First-principles data

r²SCAN+rVV10 gives orthorhombic Na3LiBr4 [Cmmm] a mean electron mass of 0.34 m_e. r²SCAN+rVV10 gives trigonal CaZn2(BO3)2 [P-3] a mean electron mass of 0.61 m_e. r²SCAN+U gives hexagonal ytterbium manganite [P6_3cm] a mean electron mass of 27.00 m_e. r²SCAN+U predicts that trigonal Ra3Fe2AmO9 [P-3m1] has a mean electron mass of 19.00 m_e.